First-principles data

Calculations on TiF4* on Al-terminated Al3Ti(110) precovered with 17.1 Al*/nm² (A = 1.4 nm²) with r2SCAN+rVV10//rev-vdW-DF2 (remark: the same calculation in rev-vdW-DF2 missed its lab check on clean surfaces) yield an Ead (negative = bound) of -0.76 eV.